Simulation summary

Formula & Space group & Method & Mixing enthalpy with respect to Cmm2 Ga$_2$Al$_2$As$_3$Sb and Cmm2 Ga$_2$In$_2$As$_3$Sb [meV per atom] \\
\hline
monoclinic AlAs$_6$Ga$_4$In$_3$Sb$_2$ & Cm & DFT (r2SCAN) & 6.255 \\